Computed values

- Ca2AgZn4Si3 in P-4m2: r²SCAN average interband dielectric loss factor ε″ over the 800–2500 nm band 16
- Hf-Co-Cu compound Hf3Co2Cu in Cmmm: r²SCAN average interband dielectric loss factor ε″ over the 800–2500 nm band 27
- Nb4BSe5 in C2/m: r²SCAN average interband dielectric loss factor ε″ over the 800–2500 nm band 12
- YTiGe in I4/mmm: r²SCAN average interband dielectric loss factor ε″ over the 800–2500 nm band 19
- Rh2GaAl8 in C2/m: r²SCAN average interband dielectric loss factor ε″ over the 800–2500 nm band 36
- TaCoRhCu in Pmmm: r²SCAN average interband dielectric loss factor ε″ over the 800–2500 nm band 29
- Mo12P7 (molybdenum phosphide) in P-6: r²SCAN average interband dielectric loss factor ε″ over the 800–2500 nm band 60
- BaInSi in Imma: r²SCAN average interband dielectric loss factor ε″ over the 800–2500 nm band 21
- Sc-Zr compound ScZr4 in Imma: r²SCAN average interband dielectric loss factor ε″ over the 800–2500 nm band 45
- Ba2Ag3InSb4 (barium silver indium antimonide) in P-4m2: r²SCAN+rVV10 average interband dielectric loss factor ε″ over the 800–2500 nm band 8.8
- Sc2MgRh4Ga in R-3m: r²SCAN average interband dielectric loss factor ε″ over the 800–2500 nm band 39
- Ir2La6AsSe3 in C2/m: r²SCAN+rVV10 average interband dielectric loss factor ε″ over the 800–2500 nm band 14